First-principles data

[ωB97M-V//ωB97X-D3(BJ)] BHBr + Br⁻ channel of DEA to gaseous BHBr2 (remark: not checked against measurements): thermochemical threshold E_th(0 K) = 1.17 eV
[scalar-relativistic MP2] pair of neutral Y and Tc atoms in vacuum, lowest electronic state found, relative to the separated-atom limit (remark: not checked against measurements; less sure, as one determinant describes the pair poorly; far from CCSD(T), as second order isn't enough): pair potential V(r) at r = 1.8 Å = -3.186 eV
[HSE06 (relaxed in HSE06)] F on O's site in amorphous In-Ga oxide (In:Ga = 1:2), Fermi level at the conduction band minimum, against ½F2 and ½O2 (remark: a learned potential made the glass; not checked against measurements; some sites trap no further electrons; some of its traps are shallow in r2SCAN, and may ionise in a larger cell): std. dev. of formation energy over sites, q = -1 = 0.64 eV
[a collision-limit estimate on ωB97M-V//PBE0-D3(BJ)] gas-phase reaction IrCp(C2Me2)(CO) → IrCp(CO) + butyne, C2Me2: 2-butyne, butyne: 2-butyne (remark: not checked against measurements; a ground state's spin is unsure): log10 of an upper bound on the high-pressure rate constant in s⁻¹ at 200 °C = -5.7, log10 of an upper bound on the high-pressure rate constant in s⁻¹ at 300 °C = -1.3, log10 of an upper bound on the high-pressure rate constant in s⁻¹ at 400 °C = 1.8
[r2SCAN-D4//ωB97X-D3(BJ)] gas-phase dissociation GeMe2I2 → GeMeI2 + CH3 (remark: not checked against measurements): bond cleavage energy at 0 K = 2.88 eV
[HSE06 (relaxed in HSE06)] an interstitial N2 molecule in amorphous InGaZnO4 (cooled at 270 K/ps), mean over sites beside voids, Fermi level at the conduction band minimum, against N2 gas (remark: a learned potential made the glass; not checked against measurements; without dispersion): ΔE_f (charge 0) = 0.83 eV
[r²SCAN] amorphous Ga-Zn-O with Ga:Zn = 1:5, Ga atom (bonded to 4 O at 1.78 to 1.96 Å), undefected host, quenched structure no. 1 (remark: such values missed their lab check; a learned potential made the glass): ⁷¹Ga quadrupolar coupling constant C_Q = 28.4 MHz, asymmetry parameter η of the electric field gradient tensor = 0.14
[HISS] 4H-SiC (space group P63mc), interstitial H, net spin 1 μB at charge 0 and 0 μB at charge -1, in a metastable form at charge -1 (remark: one charge is never the lowest (negative U)): configuration coordinate displacement ΔQ for the 0/-1 transition = 1.14 amu^½ Å, largest single-atom relaxation between charge states 0 and -1 = 0.21 Å
[RPBE] As_Si at the (101) twin boundary in C54 TiSi2, area per solute 0.80 nm², axis convention a < b < c (remark: not checked against measurements): change in ideal work of separation per segregant atom, Rice-Wang thermodynamic model, segregant at its most favourable site on either fracture surface (negative if embrittling) = -1.03 eV
[r²SCAN] diamond cubic elemental silicon, In_Si-C_i associate, energetically preferred configuration in each charge state: P_min (q = -1, E_F at VBM), lowest principal value of the elastic dipole tensor P_ij (P > 0 for expansion) = -1.1 eV, P_2 (principal elastic dipole components ordered P_1 ≤ P_2 ≤ P_3, positive = expansive), q = -1, E_F = E_VBM = 11.2 eV, highest principal component of the elastic dipole tensor, P_max (charge state -1, Fermi level at the valence band maximum, positive for expansion of the host) = 22.6 eV
[PBEsol + Boltzmann transport with a constant mean free path] AlPtZr (space group P-62c), r2SCAN-optimized geometry (remark: the same calculation in r2SCAN missed its lab check; so anisotropic that a polycrystal's value can lie far from the mean): low-field Hall coefficient R_0 for H ∥ a at T = 295 K = 5.15 ×10⁻¹⁰ m³/C, R_H (ordinary, B → 0, B ∥ c, T = 295 K, negative if electron-like) = 5.36 ×10⁻¹⁰ m³/C, orientationally averaged weak-field ordinary Hall coefficient at 295 K = 5.22 ×10⁻¹⁰ m³/C
[LDA] wurtzite AlN doped with O (6.25% of anion sites), charge-compensated by cation vacancies (2.08% of cation sites), (0001) film at -1% biaxial strain, Al47N45O3 cell, single domain (remark: not checked against measurements): stiffness matrix element C11 = 395 GPa, stiffness matrix element C12 = 152 GPa, stiffness matrix element C13 = 111 GPa, stiffness matrix element C33 = 380 GPa, stiffness matrix element C44 = 107 GPa
[PBE0-D3(BJ)//ωB97X-D3(BJ)] gas-phase dissociative electron attachment e⁻ + SnMe3(CH2SiMe3) → SnMe2(CH2SiMe3) + CH3⁻ (remark: not checked against measurements): thermochemical threshold E_th(0 K) = 2.95 eV
[GGA-PBEsol] individual Ag atom on an uncovered InP(110) substrate, before reaction with the surface (remark: the same calculation in r2SCAN+rVV10 missed its lab check): single-atom adsorption strength relative to the gas-phase atom (higher = more strongly bound) = 1.95 eV
[r²SCAN] Pca2₁ ZrO2 with 3.12% Be on cation sites, compensated by vacancies on 1.56% of O sites, (111) film, +2% biaxial strain, one Zr31BeO63 SQS (remark: not checked against measurements; the polar phase is strongly distorted): lattice constant a = 5.329 Å, unit-cell dimension along the b axis = 5.132 Å, unit-cell dimension along the c axis = 5.111 Å
[optB88-vdW//rev-vdW-DF2] the reaction CH3N(CH2)CH3* → CH3N(CH)CH3* + H* on W(110) (remark: the same calculation in rev-vdW-DF2 missed its lab check): activation energy (E_a) relative to the adsorbed reactant state = 0.59 eV
[scalar-relativistic Hartree-Fock] an isolated pair of neutral He and V atoms, lowest electronic state found, spin-unrestricted (remark: unlike r2SCAN's): net number of unpaired electrons at 0.5 Å = 3, net number of unpaired electrons at 1.1 Å = 3, net number of unpaired electrons at 1.2 Å = 3, net number of unpaired electrons at 1.3 Å = 3, net number of unpaired electrons at 2.2 Å = 3, net number of unpaired electrons at 2.4 Å = 3
[ωB97M-V//ωB97X-D3(BJ)] dissociative electron ionisation of an isolated Ru(CO)4(NH3) molecule into Ru(CO)4⁺, neutral NH3 and 2 outgoing electrons (remark: not checked against measurements; far from the other functionals): thermochemical threshold E_th(0 K) = 8.03 eV
[PBEsol ΔSCF on r2SCAN+rVV10 geometries] pristine TiN (100) facet, surface Ti atom (bonded to 5 N, and to F of the adsorbate; 0.1 Å above the adsorbate-free surface's top heavy atom; one of 3 alike) beside reacted NF3 (split into N (on N and Ti) and 3 × F (on Ti)), 0.86 nm⁻² coverage (remark: its lab check passed, but had no case like this; other products may be lower): Ti 2p3/2 relative binding energy (substrate line set to zero) = 0.84 eV
[PBE0-D3(BJ)//ωB97X-D3(BJ)] gaseous Sb(OH)3, name: trihydroxoantimony (remark: not checked against measurements): vertical ionisation energy (VIE) = 10.28 eV, AIE = 9.64 eV, electron affinity E(optimized neutral) − E(optimized anion) = 0.20 eV, vertical electron detachment energy of the anion = 1.90 eV
[GGA-PBEsol] anatase TiO2, (101) film at 0% biaxial strain, space group I41/amd, the ideal anatase cell's axes, single domain at 0 K and fixed strain (remark: the same calculation in r2SCAN+rVV10 missed its lab check): Tr(ε_static)/3 = 51.9, static k value in the film thickness direction = 58.7, ε_s along a = 63.1, static dielectric tensor component ε_bb = 63.0, static permittivity parallel to the c axis = 29.6
[r2SCAN-D4//ωB97X-D3(BJ)] the gas-phase dissociative electron attachment e⁻ + Ga(NH2)2 → Ga(NH2) + NH2⁻ (remark: not checked against measurements): thermochemical threshold E_th(0 K) = 1.14 eV
[ωB97M-V//r2SCAN+rVV10] NiCl2(10-14) surface, reaction Ni(dmpe)* + 2 Cl* → Ni vacancy + NiCl2(dmpe)(g) (dmpe = 1,2-bis(dimethylphosphino)ethane) at a top Ni atom (originally bonded to 5 Cl), cell area 1.44 nm² (remark: not checked against measurements; another spin state is close in energy): E_des of the etch product = 3.59 eV
[ωB97M-V/SMD//B3LYP-D4] fourth transition state in the aqueous cleavage of the Si-O bond of SiF3-OSi(OH)2F (a cluster model of SiO2) by acid hydrolysis with H3O⁺, 3 further explicit waters, etchant at 1 mol/L, associative path; at this point: Si-O breaks: Wiberg bond order between the central Si and the leaving O = 0.15, IAO partial charge of the central Si = 2.11 e, IAO partial charge of the leaving oxygen atom = -0.89 e